* α-MnO$_{2}$: r2SCAN+rVV10 theoretical energy gap 1.43 eV; vs measured: band gap = 1.3 eV (α)
* PrMg$_{2}$PdSi (space group I4/mmm): r2SCAN density 5.22 g/cm³, total DOS at the Fermi energy 0.302 per eV per atom
* KCuS (space group Cmcm): r2SCAN+rVV10 net magnetization 0.00 μB/atom
* LuRu$_{2}$C$_{2}$ (space group R$\bar{3}$m), NSP calculation: r2SCAN theoretical energy gap 0.00 eV
* K$_{2}$Fe$_{2}$F$_{13}$ (space group P$\bar{1}$): r2SCAN average volume per atom 14.4 Å3/atom
* Si(BO$_{3}$)F (space group R3): r2SCAN+rVV10 ΔE$_{f}$ -2.87 eV atom⁻¹
* NaAlSiS$_{4}$ (space group I$\bar{4}$): r2SCAN average volume per atom 23.6 Å3/atom
* CaBe$_{2}$F$_{6}$ (space group P2): r2SCAN net magnetization 0.00 μB/atom
* KNaO (space group P$\bar{6}$2m): r2SCAN average volume per atom 15.9 Å3/atom
* NaCo2O4 (space group Pmmn): r2SCAN (remark: the magnetic order is undecided) net magnetization 0.00 μB/atom
* La$_{3}$HfSb$_{5}$ (space group P6$_{3}$/mcm): PBEsol average volume per atom 27.3 Å3/atom
* CsV2F6 (space group Imma): r2SCAN density 4.03 g/cm³, E$_{coh}$ 4.96 eV atom⁻¹, total DOS at the Fermi energy 0.21 per eV per atom